Calculated properties

According to r2SCAN meta-GGA, C_i near the nitrided SiO2/4H-SiC(11-20) interface (0.9 Å into the 4H-SiC from interface 2, bonded to 1 O at charge +2, bonded to 1 N + 3 Si at charge -2) (remark: one site in one model; not converged with the cell's size; its depth differs with its charge; the same calculation in HSE06 missed its lab check) has an effective correlation energy U (charge +1) of 0.85 eV.